When GaAlB2As4 [Ima2] is calculated with r²SCAN, the formation enthalpy is -0.10 eV per atom. We ran OFR2 on Ag4SiCO6 [Pm] and found that its median optical excitation energy is 5.694 eV. When SnGeSc4Se8 [R3m] is calculated with r²SCAN, the atomic volume is 26.7 Å³ per atom. When Co4Pd5Ni [P2/m] is calculated with PBEsol+DMFT, the computed band gap E_g is 0.00 eV.